formula & space group & method & result \\
\hline
Ba9Sr2Ca & P4/mmm & r²SCAN & site-resolved magnetic moment (Sr) 0.03 μ_B; site-resolved magnetic moment (Ca) 0.05 μ_B \\
GaP & No. 136 & r²SCAN & average atomic basin volume of gallium from Bader analysis 15.3 Å³; average atomic basin volume of phosphorus from Bader analysis 27.4 Å³ \\